Computed values

## HgPF6Br, ultrathin sheet
LDA results
remark: doubtful
conduction band minimum below the vacuum level: 7.52 eV

## monoclinic KScTi2O6 (C2/c, No. 15), (0 0 1) face, 5.9 Å film
r2SCAN+D3(BJ)-ATM results
conduction band minimum below the vacuum level: 2.07 eV

## monoclinic CsHgBrI2 (P2_1/m, No. 11), (0 1 0) face, 6.7 Å film
LDA results
conduction band minimum below the vacuum level: 3.95 eV

## monoclinic Sr2SnS3 (C2/c, No. 15), (0 0 1) face, 4.0 Å film
HSE06 results
conduction band minimum below the vacuum level: 2.57 eV

## Sb6S4Se2Te3, neutral S on the Se site (SSe) (3-fold site) in a sheet, 30-atom cell
HSE06 results
remark: doubtful
conduction band minimum below the vacuum level: 4.28 eV

## monoclinic AlNbO4 (C2/c, No. 15), (0 1 0) face, 5.0 Å film
r2SCAN results
conduction band minimum below the vacuum level: 3.38 eV

## NdTeCl (P4/nmm), (001) surface, 8.0 Å film
v2-sregTM results
conduction band minimum below the vacuum level: 5.42 eV

## trigonal Y2CF2 (P-3m1, No. 164), (11-20) face, 9.1 Å film
r2SCAN results
conduction band minimum below the vacuum level: 1.83 eV

## tetragonal Cs2PdI2Cl4 (I4/mmm, No. 139), (1 0 0) face, 16.1 Å film
TM results
conduction band minimum below the vacuum level: 5.10 eV

## monoclinic MgCdZnTe3 (Cm, No. 8), (0 1 0) face, 8.9 Å film
r2SCAN results
conduction band minimum below the vacuum level: 3.31 eV

## tetragonal NaHgPS4 (I-4, No. 82), (1 0 0) face, 6.3 Å film
LDA results
conduction band minimum below the vacuum level: 3.53 eV

## AlBAs2 (R3m), (11-20) surface, 9.2 Å film
optB88-vdW results
conduction band minimum below the vacuum level: 4.49 eV

## orthorhombic BaNCOI (Pnma, No. 62), (0 0 1) face, 17.7 Å film
LDA results
conduction band minimum below the vacuum level: 2.03 eV

## trigonal BeCdZnTe3 (P3m1, No. 156), (11-20) face, 8.5 Å film
HSE12 results
conduction band minimum below the vacuum level: 2.99 eV

## CoTeI (P21/m), sheet, 1 layer
r2SCAN+rVV10 results
conduction band minimum below the vacuum level: 4.24 eV

## CaAuP (P63/mmc), (11-20) surface, 8.5 Å film
HSE06 results
conduction band minimum below the vacuum level: 2.95 eV

## monoclinic LaCoC (P2_1/c, No. 14), (0 1 0) face, 6.2 Å film
HSE06 results
conduction band minimum below the vacuum level: 2.17 eV

## trigonal MgCdZnSe3 (P3m1, No. 156), (11-20) face, 8.3 Å film
TASK results
conduction band minimum below the vacuum level: 2.85 eV

## tetragonal GaAl4N5 (I-4, No. 82), (1 0 0) face, 10.4 Å film
PBEsol results
conduction band minimum below the vacuum level: 5.10 eV

## Hf4ZrS8Te2, ultrathin sheet
optPBE-vdW results
conduction band minimum below the vacuum level: 5.18 eV

## hexagonal CmCl3 (P6_3/m, No. 176), (0001) face, 6.2 Å film
HSE06 results
conduction band minimum below the vacuum level: 2.89 eV

## orthorhombic Pb2CdSeTe2 (Imm2, No. 44), (0 1 0) face, 9.3 Å film
LDA results
conduction band minimum below the vacuum level: 4.45 eV

## tetragonal Rb2SrSnTe4 (I-42m, No. 121), (0 0 1) face, 19.9 Å film
r2SCAN results
conduction band minimum below the vacuum level: 4.12 eV

## InGaSeTe (P63mc), sheet, 1 layer
HSE06+D3 results
remark: doubtful
conduction band minimum below the vacuum level: 3.89 eV